Formula, Symmetry, Method, Static dielectric constant
Sn₃GeF₈, No. 5, GGA-PBE, 17.4